Calculated properties

* C15H11Br2CuN2O (space group P-1): r2SCAN+rVV10 average Bader volume of N 11.7 Å^3, average Bader volume of H 6.5 Å^3, average Bader volume of Cu 14.6 Å^3, average Bader volume of C 10.0 Å^3, average Bader volume of O 16.4 Å^3, average Bader volume of Br 37.2 Å^3